formula & space group & functional & result \\
\hline
InGeF5 & Immm & r2SCAN meta-GGA & electric field gradient Vzz at In 1.61 ×10²¹ V/m²; EFG asymmetry (In) 0.79; magnitude of the In quadrupole coupling constant 30.0 MHz; highest In NQR frequency 4.74 MHz; electric field gradient Vzz at Ge -9.05 ×10²¹ V/m²; EFG asymmetry (Ge) 0.52 \\
Mg-Pd-Au compound Mg2Pd9Au & P4/mmm & r2SCAN meta-GGA & shortest Mg–Pd bond length 2.77 Å; dNN(Pd–Pd) 2.77 Å; shortest Pd–Au bond length 2.78 Å \\